Calculated properties

PBEsol gives Pd<sub>4</sub>Se [P-42<sub>1</sub>c] (under biaxial strain of -0.5% in the (001) plane) a density of states within about 0.2 eV of the Fermi level of 0.455 states/eV per atom, an energy relative to the unstrained cell of 0.395 meV/atom and a mean in-plane stress, positive in tension of -0.724 GPa. PBEsol predicts that TiNbRu<sub>2</sub> [P4/mmm] has a lattice constant a of 4.375 Å, a lattice constant c of 3.097 Å, a density of 9.608 g/cm³, a mean distance to the nearest neighbour of 2.680 Å, a shortest distance from Ti to its first shell of neighbours of 2.680 Å and a longest distance from Ti to its first shell of neighbours of 2.680 Å.